First-principles data

I<sub>2</sub>SeTl<sub>4</sub> (#64), (201) face
functional: r²SCAN+rVV10
remark: perhaps lowered by a distortion
surface energy: 0.14 J m⁻²

orthorhombic ZnSnN2 (Pna21), (110) surface
functional: r²SCAN+rVV10
remark: may be polar
surface energy: 1.82 J m⁻²